crystal & system & theory & mean anion displacement between the two polarization states, relative to the cations [Å] & path-averaged Z* per anion [e] \\
\hline
oxygen-deficient, aluminum-doped HfO2 in the polar Pca21 structure (compensating vacancies on 3.12% of O sites, dopants on 12.5% of cation sites and filling adjacent cation layers one by one along the c axis) & crossing pathway (O through the cation planes, via Pbcm), uniform ferroelectric switching in a Hf28Al4O62 supercell at zero stress & r2SCAN+rVV10 & 0.793 & -1.98 \\
polar o-Hf0.5Zr0.5O2 with 6.25% of the cations replaced by Y and 1.56% of the O sites left vacant as compensation & zero stress, single Hf15Zr15Y2O63 SQS, homogeneous polarization switching via Pbcm, O ions crossing the cation planes & r2SCAN+rVV10 & 0.706 & -2.02 \\